Simulation summary

| Formula | Space group | Case | Theory | V/N [Å3/atom] |
|---|---|---|---|---|
| ordered Na1.5Li0.5SrO2 | #8 | +1% biaxial strain in the (100) plane | r²SCAN | 14.7 |
| Mg2HgBN3 | P63/mmc | - | PBEsol | 14.1 |
| YCuZnAl2 | I4mm | - | N12 | 17.4 |
| As2Cl2O6Ti | #147 | - | r2SCAN+D3(BJ) | 19.7 |